Simulation summary

| Compound | Symmetry | System | Method | Surface formation energy [J m⁻²] |
|---|---|---|---|---|
| Ag2Ga2TeS3 | C2 | (101) surface | r²SCAN | 0.41 |